Compound  Symmetry  Case  Functional  Remark  Result
LaNiSiN  P4/nmm  (100) surface, 3.8-Å-thick slab  BEEF-vdW  -  density of states within about 0.2 eV of the Fermi level 0.348 states/eV per atom
Y2TaNbN4O2  Pm  -  hybrid DFT (HSE06)  -  volume 12.9 Å³/atom
Co3Pt  I4/mmm  (100) surface, 3.6 Å film  HSEsol  doubtful: the cells may be in different spin or electronic states, so their differences needn't come from the stated change  work function 4.70 eV
PdSn2  Fm-3m  neutral Pd antisite on the Sn site (PdSn), supercell size: 24 atoms  DFT (r2SCAN)  -  mean outward shift of the defect site's first shell of neighbours 0.097 Å; largest shift of a host atom 0.183 Å
Fr3HCl2  P-3m1  Rb substitutional on Fr (RbFr) (next to 3 Cl and 3 H), site fraction 1/12  DFT (LDA)  doubtful: it includes the strain energy of another functional's geometry  substitution energy -0.06 eV
IrAsTe  Pmn21  neutral As vacancy, 24-atom cell  DFT (r2SCAN)  doubtful  net spin moment of the cell 0.185 μB; largest spin moment on one atom 0.051 μB
MgZnS2  P-4m2  biaxially strained by +1.5% in the (001) plane  GW (G0W0@r²SCAN)  -  theoretical widest gap near the Fermi level 4.109 eV; theoretical gap between filled and empty levels 4.109 eV
Pt2Ag3  I4/mmm  (101) surface, 8.3-Å-thick slab  WC  -  theoretical band gap 0.00 eV